DFT results

[HSE06 hybrid DFT] La2Cu2Ga [Immm], (1 0 0) surface plane, film thickness 6.4 Å: electronic density of states near the Fermi level (within about 0.2 eV) = 0.590 states/eV per atom